First-principles data

| Compound | Case | Method | Remark | O 1s XPS binding energy shift (initial-state approximation) referenced to the mean of all O sites in the defect-free film [eV] | Change in the atom's initial-state O 1s binding energy on introducing the defect [eV] |
|---|---|---|---|---|---|
| InGaZnO4 in a low-density amorphous state at 5.53 g/cm³ | O atom (bonded to 2 In, 1 Ga and 1 Zn; 2.79 Å from the defect) at interstitial H (charge -1; as H on metal; nearest metals Zn at 1.6 Å, Zn at 2.0 Å, Zn at 2.6 Å, Ga at 3.1 Å and Ga at 3.2 Å) | r²SCAN | not checked against measurements; a learned potential made the glass; usually not the lowest form at this charge; without the cell's charged background, about 0.2 eV higher per unit of positive charge; with the core hole its sign may differ | 0.02 | -0.49 |